At the DFT-r2SCAN level, Ni3RuGeSi (#31) shows a mixing energy relative to Ni4GeSi and Ru4GeSi in the Pmn21 structure of -25.66 meV per atom.